With HSE06 with spin-orbit coupling, we obtain for orthorhombic K2NiP2 (Cmcm) (plane: (0 0 1), donors: 5, acceptors: 5, bias: 0.3, permittivity: 3.2) a calculated excess of its least direct gap over that gap of 0.01 eV and a density-of-states mass of the n side's electrons of 4.46 mₑ.

Calculations on trigonal Hf2O (P-31m) with DFT-r2SCAN yield a bulk modulus of 185 GPa.

With r2SCAN+rVV10, we obtain for tetragonal CaAg2S2 (I41/amd) a shear modulus of 22 GPa and a Young's modulus of 57 GPa.

With r2SCANh, of the electrons alone, at long wavelengths, we obtain for trigonal AlGeO3 (P-31m) a birefringence of 0.082 and a refractive index of 1.788.

With linear response in r2SCAN, we obtain for orthorhombic NdNiSi2 (Cmcm) an electron-phonon coupling λ of 0.389.

Calculations on tetragonal ZrTiIr (I4mm) with DFT-r2SCAN yield a bulk modulus of 170 GPa.

Calculations on hexagonal ZrCoSn(10-11) (P-62m) with DFT-r2SCAN yield a surface energy of 1.67 J/m².

With DFT-r2SCAN, we obtain for monoclinic LaHo3S6 (P21/m) a bulk modulus of 78 GPa.